DFT results

Calculations on one Nb atom on free-standing graphene with a four-atom hole (one C and its three neighbours) whose 6 rim atoms each carry one H with r2SCAN+rVV10 (remark: this method missed its lab check) yield a penetration transition-state energy vs. free atom of -2.72 eV, an E_f of the penetration transition state (μ_Nb = bulk Nb) of 4.04 eV and a transition-state energy for passing through the sheet, relative to an adatom on the pristine sheet of -1.48 eV.
With r2SCAN+rVV10, we obtain for one Ta atom on free-standing monolayer 1H-MoS2 with Re in place of one Mo (remark: this method missed its lab check) a penetration transition-state energy vs. free atom of -3.22 eV, an E_f of the penetration transition state (μ_Ta = bulk Ta) of 5.09 eV and a transition-state energy for passing through the sheet, relative to an adatom on the pristine sheet of -0.10 eV.
With r2SCAN+rVV10, we obtain for one Au atom on free-standing graphene with a six-atom hole (one ring) whose 6 rim atoms are replaced by O (remark: this method missed its lab check; the saddle is unconfirmed) a penetration transition-state energy vs. free atom of -0.13 eV, an E_f of the penetration transition state (μ_Au = bulk Au) of 3.68 eV and a transition-state energy for passing through the sheet, relative to an adatom on the pristine sheet of 0.37 eV.
Calculations on one Mo atom on free-standing monolayer 1H-MoS2 with Nb in place of one Mo with rev-vdW-DF2 on r2SCAN+rVV10 geometries (remark: the same calculation in r2SCAN+rVV10 missed its lab check) yield a penetration transition-state energy vs. free atom of -0.67 eV and a transition-state energy for passing through the sheet, relative to an adatom on the pristine sheet of 1.04 eV.
Calculations on one Ag atom on free-standing pristine monolayer 1T-HfS2 with RPBE on r2SCAN+rVV10 geometries (remark: the same calculation in r2SCAN+rVV10 missed its lab check; may not be converged) yield a penetration transition-state energy vs. free atom of 2.67 eV.
With r2SCAN+rVV10, we obtain for one Ru atom on free-standing monolayer h-BN with a divacancy (remark: this method missed its lab check; the saddle is unconfirmed) a penetration transition-state energy vs. free atom of -7.31 eV, an E_f of the penetration transition state (μ_Ru = bulk Ru) of -0.63 eV and a transition-state energy for passing through the sheet, relative to an adatom on the pristine sheet of -6.42 eV.
Calculations on single Pb atom on freestanding 1H-TaS2 monolayer with an S divacancy formed by removing the top and bottom S atoms of one column with RPBE on rev-vdW-DF2 geometries (remark: the same calculation in r2SCAN+rVV10 missed its lab check) yield a penetration transition-state energy vs. free atom of -0.16 eV and a transition-state energy for passing through the sheet, relative to an adatom on the pristine sheet of 2.84 eV.
Calculations on Au single atom on defective free-standing 1H-WS2 monolayer with one missing W atom with HSE06+rVV10 on r2SCAN+rVV10 geometries (remark: the same calculation in r2SCAN+rVV10 missed its lab check; may not be converged) yield a penetration transition-state energy vs. free atom of -3.75 eV and a transition-state energy for passing through the sheet, relative to an adatom on the pristine sheet of -3.02 eV.
With RPBE on r2SCAN+rVV10 geometries, we obtain for Cu single atom on defective free-standing 1H-MoS2 monolayer with one missing Mo atom (remark: the same calculation in r2SCAN+rVV10 missed its lab check; the saddle is unconfirmed) a penetration transition-state energy vs. free atom of -4.04 eV and a transition-state energy for passing through the sheet, relative to an adatom on the pristine sheet of -3.26 eV.
With rev-vdW-DF2 on r2SCAN+rVV10 geometries, we obtain for one Mo atom on free-standing pristine monolayer 1H-WSe2, at 4% biaxial tension (remark: the same calculation in r2SCAN+rVV10 missed its lab check; may not be converged) a penetration transition-state energy vs. free atom of -1.17 eV.
With HSE06+rVV10 on r2SCAN+rVV10 geometries, we obtain for Ir single atom on freestanding graphene with a V_6 hole (one C6 ring removed) edged by 6 substitutional O atoms (remark: the same calculation in r2SCAN+rVV10 missed its lab check) a penetration transition-state energy vs. free atom of -0.08 eV and a transition-state energy for passing through the sheet, relative to an adatom on the pristine sheet of 1.10 eV.
With rev-vdW-DF2, we obtain for single V atom on freestanding 1H-NbS2 monolayer with an S divacancy formed by removing the top and bottom S atoms of one column (remark: the same calculation in r2SCAN+rVV10 missed its lab check) a penetration transition-state energy vs. free atom of -3.34 eV, an E_f of the penetration transition state (μ_V = bulk V) of 2.23 eV and a transition-state energy for passing through the sheet, relative to an adatom on the pristine sheet of 2.58 eV.
Calculations on one manganese atom on an unsupported 1T-phase PtSe2 monolayer with one selenium vacancy on the upper side with HSE06+rVV10 on r2SCAN+rVV10 geometries (remark: the same calculation in r2SCAN+rVV10 missed its lab check; the top is a crossing of two electronic states) yield a penetration transition-state energy vs. free atom of -1.97 eV and a transition-state energy for passing through the sheet, relative to an adatom on the pristine sheet of -0.22 eV.
Calculations on a free-standing graphene sheet with one Br atom on it and a V_6 pore (one missing hexagon) whose 6 edge atoms are replaced by N with RPBE-D3(0) on r2SCAN+rVV10 geometries (remark: r2SCAN+rVV10 missed the one such barrier measured; may not be converged; partly strain, at r2SCAN+rVV10's lattice constant) yield an energy of the membrane-crossing transition state relative to the separated atom and sheet of 0.25 eV and an energy relative to ½ Br2 (at the transition state for passing through) of 1.36 eV.
Calculations on isolated Pb atom on a suspended pristine GaSe monolayer with RPBE on r2SCAN+rVV10 geometries (remark: the same calculation in r2SCAN+rVV10 missed its lab check; the top is a crossing of two electronic states) yield a penetration transition-state energy vs. free atom of 1.51 eV.
Calculations on single W atom on suspended graphene with one C vacancy and N substituted at all 3 rim sites with HSE06+rVV10 on r2SCAN+rVV10 geometries (remark: the same calculation in r2SCAN+rVV10 missed its lab check) yield a penetration transition-state energy vs. free atom of -2.47 eV and a transition-state energy for passing through the sheet, relative to an adatom on the pristine sheet of -1.92 eV.
Calculations on one Cr atom on suspended single-layer 1T-TiS2 with a closest-spaced pair of V_S, one per face with RPBE on r2SCAN+rVV10 geometries (remark: the same calculation in r2SCAN+rVV10 missed its lab check; includes a lasting relaxation of the sheet; the empty opening is metastable) yield a penetration transition-state energy vs. free atom of -1.40 eV and a transition-state energy for passing through the sheet, relative to an adatom on the pristine sheet of 1.50 eV.
With HSE06+rVV10 on r2SCAN+rVV10 geometries, we obtain for one Ti adatom on 6% biaxially tensile-strained free-standing monolayer 1H-MoS2 with two S vacancies, one on each face, as near as they can be (remark: the same calculation in r2SCAN+rVV10 missed its lab check; the saddle is unconfirmed) a penetration transition-state energy vs. free atom of -5.17 eV and a transition-state energy for passing through the sheet, relative to an adatom on the pristine sheet of -1.43 eV.
Calculations on the system of one N atom and a single unsupported 1H-WS2 sheet without defects with r2SCAN+rVV10 (remark: r2SCAN+rVV10 missed the one such barrier measured; bonds of the sheet break open) yield an energy of the membrane-crossing transition state relative to the separated atom and sheet of 0.52 eV and an energy relative to ½ N2 (at the transition state for passing through) of 5.29 eV.
With r2SCAN+rVV10, we obtain for one N atom on free-standing pristine monolayer 1H-MoS2 (remark: r2SCAN+rVV10 missed the one such barrier measured; bonds of the sheet break open) an energy of the membrane-crossing transition state relative to the separated atom and sheet of 0.23 eV and an energy relative to ½ N2 (at the transition state for passing through) of 5.01 eV.
With r2SCAN+rVV10, we obtain for Pt single atom on pristine 1T-phase ZrS2 monolayer, free-standing (remark: this method missed its lab check; may not be converged) a penetration transition-state energy vs. free atom of -2.68 eV and an E_f of the penetration transition state (μ_Pt = bulk Pt) of 3.43 eV.
Calculations on one Mo atom on free-standing monolayer 1H-MoSe2 with one Se vacancy in the upper face with HSE06+rVV10 on r2SCAN+rVV10 geometries (remark: the same calculation in r2SCAN+rVV10 missed its lab check; the top is a crossing of two electronic states) yield a penetration transition-state energy vs. free atom of -0.82 eV and a transition-state energy for passing through the sheet, relative to an adatom on the pristine sheet of 0.19 eV.
With r2SCAN+rVV10, we obtain for one Re atom on a freestanding ML h-BN membrane with a tetra-vacancy (B site and its three nearest-neighbour sites empty) (remark: this method missed its lab check; the path didn't fully converge; a second code binds it more weakly) a penetration transition-state energy vs. free atom of -3.65 eV.
Calculations on a single Ni adatom on free-standing monolayer h-BN containing a B monovacancy with its 3 edge atoms substituted by O with rev-vdW-DF2 on r2SCAN+rVV10 geometries (remark: the same calculation in r2SCAN+rVV10 missed its lab check; an electronic state is unsure) yield a penetration transition-state energy vs. free atom of 0.17 eV and a transition-state energy for passing through the sheet, relative to an adatom on the pristine sheet of 1.29 eV.